Calculated properties

Compound  System  Theory  Remark  Rigid-host harmonic ω$_{max}$ of the guest [cm-1]  2nd largest harmonic wavenumber of the guest species with the host immobilized [cm-1]  3rd highest harmonic frequency from the guest-only partial Hessian [cm-1]  4th highest harmonic vibrational wavenumber of the guest in the rigid glass [cm-1]  5th highest harmonic vibrational wavenumber of the guest in the rigid glass [cm-1]  6th highest harmonic vibrational wavenumber of the guest in the rigid glass [cm-1]
hydrogenated silicon-rich silicon nitride (SRN, a-SiN:H, H atomic fraction 13%) represented by Si$_{52}$N$_{56}$H$_{16}$  one N2 molecule, solute at rest in its lowest-energy site in one amorphous cell, centred 2.36 Å from the nearest atom of the solute-free host, minimum solute–host separation r(N–H) = 2.46 Å  r2SCAN+rVV10  the glass is a bond-switching model; for the intact gas, which may also react with the glass  2470  170  140  90  70  60
Hf$_2$Si$_2$O$_5$N$_2$ glass  one N2 molecule, solute at rest in its lowest-energy site in one amorphous cell, centred 2.4 Å from the nearest atom of the solute-free host, minimum solute–host separation r(N–Hf) = 2.51 Å  r2SCAN+rVV10  a learned potential made the glass  2470  300  260  200  160  120